Simulation summary

r²SCAN+rVV10 run on free-standing HfO₂ slab (parent phase: polar orthorhombic Pca21, orientation: (010), cation layers: 6), 2×1 surface supercell, polar axis c, bare, 1 Ti on the Hf sublattice per 53 Å² cell, dopants in the middle layers (remark: not checked against measurements; its sign can depend on which middle layer the dopants took) finished: change on doping in the vacuum-level step (face with the higher vacuum level before doping minus face with the lower vacuum level before doping) = 0.02 eV
r²SCAN+rVV10 run on clean MgO(100) surface, ligand transfer O* + Hacnac → O-H* + acnac* (acnac = 4-iminopent-2-en-2-olate), which hands acnac to a top Mg atom (originally bonded to 5 O), 1.41 nm² surface cell (remark: the ligand ends on another atom) finished: zero-point correction to the reaction energy (from the separated reactants to the product) = 0.00 eV